First-principles data

Q: What does vdW-DF3-opt2 give for a neutral gallium-on-phosphorus antisite (site 2 of 5) in In₃Ga₄P₅As₂ (Cm) (42-atom cell, from the pure elements) (remark: doubtful: it includes the strain energy of another functional's geometry)?
A: The formation energy E_f is 1.9 eV.